Simulation summary

Within transition-state theory on r2SCAN+rVV10, trimethylindium adsorbed on a full inhibitor layer of aniline (bound by aniline + OH* → C6H6N* + H2O; 4.2 per nm²), less one molecule per cell, on amorphous HfO2 with 6.7 OH per nm² (1.19 nm² cell) (remark: not checked against measurements; one patch of a glass that a learned potential made; with estimated vibrations) is found to have an Arrhenius Ea for molecular desorption at 250 °C of 0.70 eV, a base-10 logarithm of the Arrhenius A factor for non-dissociative desorption in s⁻¹ at 250 °C of 16.3, a log10[k_des,mol (s⁻¹)] at 150 °C of 8.0, a log10[k_des,mol (s⁻¹)] at 250 °C of 9.6 and a log10[k_des,mol (s⁻¹)] at 350 °C of 10.7. Within r2SCAN+rVV10, the reaction Hf(MeCp)2Me2 → C14H19Hf* + H* (by C-H scission; Hf(MeCp)2Me2 = dimethylbis(methylcyclopentadienyl)hafnium) at a full inhibitor layer of aniline (bound by aniline → C6H6N* + ½ H2; 2.7 per nm²) on bare W(110) (1.48 nm² cell) is found to have a QTAIM charge of the reacting W atom at the transition state of 0.13 e, a QTAIM charge of the reacting C atom at the transition state of -0.16 e and a QTAIM charge of the reacting H atom at the transition state of -0.23 e. Within r2SCAN+rVV10, HfCl4 adsorbed on a full inhibitor layer of 3-hexyne (bound by hexyne + H* → C6H11*; 3.1 per nm²), less one molecule per cell, on TiN(111) covered by a complete O layer continuing the N sublattice, with H on one third of the O atoms (1.62 nm² cell) is found to have a d(Hf_mol···H_inh), shortest of 3.14 Å, a vertical position of the precursor's Hf atom relative to the topmost non-hydrogen atom of the unperturbed layer, positive above of 1.1 Å and an adsorbate net charge from Bader analysis of 0.02 e. Bis(hexafluoroacetylacetonato)copper adsorbed on a full inhibitor layer of aniline (bound by aniline → C6H6N* + ½ H2; 1.9 per nm²), less one molecule per cell, on bare (0001) face of ruthenium (1.57 nm² cell, gas at 10 Pa) was studied in transition-state theory on rev-vdW-DF2//r2SCAN+rVV10 (remark: not checked against measurements; with estimated vibrations), where its log₁₀ of the equilibrium fractional surface coverage of the undissociated molecule at 250 °C, reactions excluded equals 0.0. The reaction Ru(EtCp)2 → C14H17Ru* + H* (by C-H scission; Ru(EtCp)2 = bis(ethylcyclopentadienyl)ruthenium) at a full inhibitor layer of butanethiol (bound by BuSH → C4H9S* + ½ H2; 5.9 per nm²), less one molecule per cell, on bare (100) face of copper (1.01 nm² cell) was studied in rev-vdW-DF2//r2SCAN+rVV10 (remark: not checked against measurements; a higher saddle may lie on the way; the reference layer relaxed to a lower form), where its transition-state level, with the zero of energy at the separated reactants equals 1.94 eV and its TS energy on the inhibited surface relative to that on the uninhibited surface, each at its best site equals 1.66 eV. The reaction O-H* + CoCp(CO)2 → O-Co(CO)2* + CpH (CoCp(CO)2 = dicarbonyl(cyclopentadienyl)cobalt) at a full inhibitor layer of bis(dimethylamino)dimethylsilane (bound by SiMe2(NMe2)2 + H* → SiC4H12N* + C2H7N; 2.1 per nm²) on amorphous SiO2 with 4.1 OH per 100 Å² of surface (1.45 nm² cell) was studied in r2SCAN+rVV10 (remark: one patch of a glass that a learned potential made; the slab has a lower form), where its QTAIM charge of the reacting O atom at the transition state equals -1.51 e, its QTAIM charge of the reacting H atom at the transition state equals 0.40 e, its QTAIM charge of the reacting Co atom at the transition state equals 0.80 e and its QTAIM charge of the reacting C atom at the transition state equals -0.17 e.